CCaO(100) surface [I4mm], 9.0 Å thick film / PBE+D3 / density of electronic states g(E) within roughly 0.2 eV on either side of the Fermi level: 0.551 states/eV per atom
CaLiP [P31m], In-on-Li substitution, 1 out of 9 / DFT (PBEsol) / substitution energy E_sub: 2.1 eV
rock-salt zirconium nitride(001) surface [Fm3̄m], 13.7 Å thick film / DFT-LDA / density of electronic states g(E) within roughly 0.2 eV on either side of the Fermi level: 0.296 states/eV per atom
ordered Mg₀.₄Zn₀.₆O [Imm2], N-on-O substitution (site 3 of 3), x_N = 10% / PBEsol+D3 (remark: doubtful) / net μ_spin per cell: 1 μB / largest local magnetic moment (spin contribution): 0.652 μB
CdSe₅Sn₃Zn [Cm] / DFT (PBE) / average volume per atom: 26 Å3/atom
Pb₃Se₂Te(001) surface [Immm], 6.6 Å thick film / DFT (PBEsol) / surface energy σ: 0.6 J m-2
TaTi(010) surface [Cmmm], 6.9 Å thick film / RPBE / work function Φ: 4.1 eV
ordered BiSbS₁.₅Te₁.₂₅Se₀.₂₅ [Pm] / PBE+D3(BJ) / mean interatomic distance between selenium and its 3 nearest neighbouring atoms: 2.855 Å / mean interatomic distance between tellurium and its 3 nearest neighbouring atoms: 3.099 Å
Ni3Ti-type HfPd₃, Ta-on-Hf substitution (site 1 of 2), x_Ta = 8.33% / DFT (PBE) / density of electronic states g(E) within roughly 0.4 eV on either side of the Fermi level: 0.186 states/eV per atom
AlGa₄InSe₆, 2D form / PET-OMat-S+D3(BJ) (machine-learned potential) (remark: doubtful: the cell and its end members may not have kept one structure) / ΔE_mix vs. isostructural 2D AlGa₅Se₆ and 2D AlIn₅Se₆: 3.762 meV/atom
AgGeZr(001) surface [I4/mmm], 14.3 Å thick film / DFT (PBE) / density of electronic states g(E) within roughly 0.2 eV on either side of the Fermi level: 0.481 states/eV per atom
SSe₃ [P3₁], Bi-on-S substitution, 1 out of 9 / r2SCAN+D3(BJ) / calculated largest spacing between adjacent energy levels near the Fermi level: 0.649 eV / calculated gap between the highest occupied and lowest unoccupied levels: 0.000 eV
MoS₄Ta [Pmmn], 2D form, layer number N = 1 / DFT-LDA / density of electronic states g(E) within roughly 0.2 eV on either side of the Fermi level: 0.456 states/eV per atom
ordered Mg₀.₂₅Zn₀.₇₅O(112̄0) surface [R3m], 8.1 Å thick film / HSEsol / E_vac − E_CBM: 3.8 eV
ordered In₀.₅Al₀.₅N [Cm] / DFT (PBE) / calculated largest spacing between adjacent energy levels near the Fermi level: 1.094 eV / calculated gap between the highest occupied and lowest unoccupied levels: 1.094 eV; vs measured: In0.5Al0.5N (alloy, wurtzite, P63mc): optical gap 2.56 eV (film, sputtered on sapphire, degenerate n-type 10^20-10^21 cm-3, Burstein-Moss shifted)
ordered KBr₀.₇₅Cl₀.₂₅ [Pm3̄m], Se-on-Br substitution, 1 out of 12 / DFT (PBE) / calculated largest spacing between adjacent energy levels near the Fermi level: 3.239 eV / calculated gap between the highest occupied and lowest unoccupied levels: 0.210 eV
Ca2Mg4As3N [Cm] / HSE06+D4 / calculated bandgap: 1.2 eV
ordered Cd₀.₄Hg₀.₄Zn₀.₂Te [R3m] / MACE-MPA-0 (machine-learned potential) / compression modulus: 36 GPa
MgS₂(112̄0) surface [R3̄m], 21.9 Å thick film / PET-OMAD-S (machine-learned potential) / surface energy σ: 0.7 J m-2
Al₂CoNi₂Ti [Amm2], neutral Ni vacancy (next to 6 Al, 2 Co, 4 Ni and 2 Ti), 24-site supercell, all Δμ = 0 relative to the elemental phases / MACE-MPA-0 (machine-learned potential) / E_f: 1.3 eV
Hf2ZrTiO8 [C222] / SevenNet-l3i5 (machine-learned potential) / enthalpy of formation: -3.4 eV atom⁻¹
GeNiTi(100) surface [Pnma], 9.3 Å thick film / DFT (PBEsol) / average nearest-neighbour interatomic distance: 2.357 Å / film thickness (nucleus to nucleus): 8.357 Å / minimum nearest-neighbour distance: 2.263 Å
Al₂C₂Cr₃Ti [P3m1] / DFT (PBEsol) / density of electronic states g(E) within roughly 0.4 eV on either side of the Fermi level: 0.683 states/eV per atom
C₂SiW [P3m1], N-on-C substitution (next to 3 Si and 1 W), 1 out of 18 / r2SCAN meta-GGA / density of electronic states g(E) within roughly 0.4 eV on either side of the Fermi level: 0.315 states/eV per atom